{"compound": "FeRu5Sn6", "space_group": "C2/m", "method": "hybrid DFT (HSE06)", "magnetic moment [μB per atom]": 0.52}
{"compound": "Fe3V", "space_group": "No. 69", "method": "DFT-PBEsol", "remark": "doubtful", "magnetic moment [μB per atom]": 1.31}
{"compound": "Co3Ni2Pt", "space_group": "No. 156", "method": "WC", "magnetic moment [μB per atom]": 1.12}
{"compound": "Ga3Ge2La3Mn", "space_group": "No. 189", "method": "hybrid DFT (HSE06)", "remark": "not the ground state", "magnetic moment [μB per atom]": 0.42}
{"compound": "Al2IrV", "space_group": "No. 225", "method": "HLE17", "magnetic moment [μB per atom]": 0.77}
{"compound": "Ni7Ti6", "space_group": "No. 166", "system": "(10-11)-oriented surface, film 8.1 angstroms in thickness", "method": "r²SCAN+rVV10", "magnetic moment [μB per atom]": 0.23}
{"compound": "Ir2Se5TeV", "space_group": "No. 8", "method": "DFT-PBEsol", "magnetic moment [μB per atom]": 0.02}
{"compound": "CoGePt", "space_group": "No. 156", "system": "(11-20)-oriented surface, film 6.1 angstroms in thickness", "method": "hybrid DFT (HSE06)", "magnetic moment [μB per atom]": 0.62}
{"compound": "MnRuScSi2", "space_group": "No. 119", "system": "(100)-oriented surface, film 5.8 angstroms in thickness", "method": "DFT-PBEsol", "magnetic moment [μB per atom]": 0.55}
{"compound": "Al2CoTa", "space_group": "No. 123", "system": "(110)-oriented surface, film 6.0 angstroms in thickness", "method": "DFT (r2SCAN)", "magnetic moment [μB per atom]": 0.33}
{"compound": "brannerite-type O6Ti2U", "system": "(110)-oriented surface, film 3.4 angstroms in thickness", "method": "HISS", "magnetic moment [μB per atom]": 0.22}
{"compound": "Co4Fe", "space_group": "No. 166", "method": "PBEsol+SOC", "magnetic moment [μB per atom]": 1.88, "experimental value": "Fe0.2Co0.8 (alloy): saturation moment per atom = 1.95 μB"}